Computed values

crystal & case & theory & result \\
\hline
first transition state in the aqueous cleavage of the Si-N bond of Si(OH)F2-NHSiH3 (a cluster model of silicon nitride) by HO2⁻ (keeping its O-O bond) & 3 further explicit waters, etchant at 1 mol/L, associative path; at this point: Si-O forms & ωB97M-V/SMD//B3LYP-D4 & Wiberg bond order (WBO) of the silicon–nitrogen bond to the leaving group 0.81; IAO partial charge of the central Si 1.99 e; IAO atomic charge on the departing N atom -1.22 e; Si-O Wiberg bond order (forming bond) 0.07 \\
second transition-state structure of Si-N bond rupture in aqueous Si(NHSiH$_3$)$_2$(NH$_2$)-NHSiH$_3$ (Si₃N₄ cluster) by HF with added HCl & 3 further explicit waters, etchant at 1 mol/L, its parts already together, associative path; at this point: H transfer & ωB97M-V/SMD//B3LYP-D4 & Wiberg bond order (WBO) of the silicon–nitrogen bond to the leaving group 0.78; IAO partial charge of the central Si 1.75 e; IAO atomic charge on the departing N atom -1.18 e \\
fourth transition state in the aqueous cleavage of the Si-N bond of Si(NH2)2F-NHSiH3 (a cluster model of silicon nitride) by HF2⁻ with NH4⁺ & 3 further explicit waters, etchant at 1 mol/L, its parts already together, associative path; at this point: H transfer & ωB97M-V/SMD//B3LYP-D4 & Wiberg bond order (WBO) of the silicon–nitrogen bond to the leaving group 0.66; IAO atomic charge on the departing N atom -1.20 e \\
the second intermediate in the aqueous cleavage of the Si-N bond of Si(NH2)(OH)2-NHSiH3 (a cluster model of silicon nitride) by H3PO4 with H3O⁺ & 3 further explicit waters, etchant at 1 mol/L, its parts already together, associative path; at this point: adduct & ωB97M-V/SMD//B3LYP-D4 & Wiberg bond order (WBO) of the silicon–nitrogen bond to the leaving group 0.46; IAO partial charge of the central Si 1.86 e; IAO atomic charge on the departing N atom -0.94 e \\
transition state 2 for Si-N bond breaking by H2O in the silicon nitride model cluster SiF$_3$-NHSiH$_3$ in water & 2 further explicit waters, in pure water, associative path; at this point: Si-O forms & ωB97M-V/SMD//B3LYP-D4 & Wiberg bond order (WBO) of the silicon–nitrogen bond to the leaving group 0.76; IAO partial charge of the central Si 1.96 e; IAO atomic charge on the departing N atom -1.19 e; Si-O Wiberg bond order (forming bond) 0.11 \\
the first transition state in the aqueous cleavage of the Si-N bond of Si(NHSiH3)(OH)2-NHSiH3 (a cluster model of silicon nitride) by acid hydrolysis with H3O⁺ & 3 further explicit waters, etchant at 1 mol/L, associative path; at this point: Si-O forms & ωB97M-V/SMD//B3LYP-D4 & Wiberg bond order (WBO) of the silicon–nitrogen bond to the leaving group 0.48; IAO atomic charge on the departing N atom -0.94 e; Si-O Wiberg bond order (forming bond) 0.20 \\
initial intermediate in the rupture of the Si-N bond of Si(OH)$_2$F-NHSiH$_3$, a molecular model of silicon nitride, by the H$_2$PO$_4$⁻ anion in water & 3 further explicit waters, etchant at 1 mol/L, associative path; at this point: adduct & ωB97M-V/SMD//B3LYP-D4 & Wiberg bond order (WBO) of the silicon–nitrogen bond to the leaving group 0.76; IAO partial charge of the central Si 1.87 e; IAO atomic charge on the departing N atom -1.19 e \\